formula; space group; system; method; remark; result
α-cristobalite SiO2 (101) with silanol number αOH = 4.9 nm⁻² (single silanols); -; "C atom (bonded to 3 H and N; one of 6 alike) of intact adsorbed Ga(NMe2)3, surface coverage 0.61 nm⁻²"; r2SCAN ΔSCF on r2SCAN+rVV10 geometries; "its lab check passed, but had no case like this; at best metastable, as a reacted form is lower"; core-level C 1s binding energy (from the vacuum level of the adsorbate-free surface, calibrated to one measured line) 291.25 eV
tungsten disilicide (WSi2); No. 139; vacancy-mediated migration of Ta, substitutional on the W site, paired with V_W; optB86b-vdW on r2SCAN geometries; "the same calculation in r2SCAN missed its lab check; may not be converged with the cell's size; a structure wasn't relaxed in its final electronic state; an upper bound"; activation energy of diffusion at a fixed vacancy concentration 6.67 eV
reaction CH3C(CH2)C(CH2)CH2* + O* → CH3C(CH)C(CH2)CH2* + OH* on the Ru(10-15) surface; -; -; RPBE//rev-vdW-DF2; not checked against measurements; reaction energy (each species adsorbed separately) 0.27 eV
beta-Si3N4; P63/m; interstitial Zn, with the pure elements as reservoirs; HSE06; "a lower state may be missing; not checked against measurements"; "formation energy with Fermi level in mid gap 4.11 eV; most stable charge with Fermi level in mid gap 1 e; formation energy with Fermi level at valence band top (charge +2) -1.27 eV; formation energy with Fermi level at valence band top (charge +1) 1.22 eV; formation energy with Fermi level at valence band top (charge 0) 4.25 eV; formation energy with Fermi level at valence band top (charge -2) 14.54 eV"
lone Pd ad-atom on Pt(110); -; -; transition-state theory on PBEsol; "the same calculation in r2SCAN+rVV10 missed its lab check on barriers; the prefactor is assumed, and may be tenfold off"; "rate per path of exchange with a surface atom (25 °C) 0.00012 s⁻¹; rate per path of exchange with a surface atom (100 °C) 0.22 s⁻¹; rate per path of exchange with a surface atom (250 °C) 1200 s⁻¹; rate per path of exchange with a surface atom (400 °C) 150000 s⁻¹"
the aqueous cleavage of the Si-O bond of SiF3-OSO2OH (a cluster model of SiO2 in sulfuric acid) by water; -; 3 further explicit waters, in pure water, associative path; LC-ωPBE-D3(BJ)/SMD//B3LYP-D4; "this method missed its lab check; the change with temperature is unreliable"; "log10 of the Eyring rate per bond in s⁻¹ (80 °C, in pure water) 9.9; log10 of the Eyring rate per bond in s⁻¹ (160 °C, in pure water) 10.4"
Li2PtGa; No. 216; monocrystalline with (001) top facet, current flow in the plane of that facet and normal to [110], zero surface specularity; r2SCAN + a Boltzmann size-effect model; "not checked against measurements; its bulk resistivity comes from a calculation that missed its lab check"; "square-wire resistivity at 295 K (5 nm wide) 24.6 μΩ cm; square-wire resistivity at 295 K (10 nm wide) 16.5 μΩ cm; square-wire resistivity at 295 K (20 nm wide) 12.4 μΩ cm"
Mo-terminated A15 Mo3Si(111) with a flat, clean surface; -; (1×1) surface cell; PBEsol + Boltzmann transport; the same calculation in r2SCAN missed its lab check on pure metals; "diffuseness 1 - p of electron scattering (share of drift momentum lost, 0 if specular) 1.119; added resistivity times thickness per surface of a thick film 19.05 μΩ cm nm; diffuseness 1 - p of electron scattering (share of drift momentum lost, 0 if specular) (before relaxation) 1.142; added resistivity times thickness per surface of a thick film (if it were fully diffuse) 17.03 μΩ cm nm"
polar orthorhombic Hf0.5Zr0.5O2 (space group 29) with cation-site Ca at 3.12% and compensating O vacancies on 1.56% of the O sublattice; -; (001) film, +2% biaxial strain, Zr16Hf15CaO63 SQS cell, single domain, axis 1 = long axis, axis 3 ∥ P (fluorite reference); r2SCAN+rVV10; -; "clamped-ion piezoelectric constant e33 0.55 C/m²; internal-strain part of the piezoelectric constant e33 -2.55 C/m²; clamped-ion elastic constant C33 411 GPa"
amorphous GaZnO_x (Ga/Zn = 1/2); -; O atom (neighbours Zn at 1.90 Å (which has 4 O), Ga at 1.97 Å (5 O), Zn at 2.02 Å (4 O), Zn at 2.24 Å (4 O)), quenched structure 2, no defects; HSE06 ΔSCF on r2SCAN geometries; "not checked against measurements; a learned potential made the glass"; core-level O 1s binding-energy shift (relative to its element's mean in the defect-free film) 0.24 eV
gas-phase dissociation MoCl3(NEt2)⁻ → MoCl2(NEt2)⁻ + Cl; -; -; ωB97M-V//ωB97X-D3(BJ); not checked against measurements; dissociation energy at 0 K 4.28 eV
gas-phase dissociative ionization e⁻ + Mo(NtBu) → Mo⁺ + NtBu + 2 e⁻; -; -; B2GP-PLYP-D3(BJ)//ωB97X-D3(BJ); "not checked against measurements; a ground state's spin is unsure; spin-contaminated"; thermochemical threshold energy at 0 K 10.70 eV